First-principles data

AlIn3SbP2As (space group Ima2), -1% (001) biaxial strain
functional: PBEsol
calculated band gap E_g: 0.00 eV

Mg4Hg2S2Te3Se (space group Cm)
functional: HSE06
calculated smallest direct gap: 1.088 eV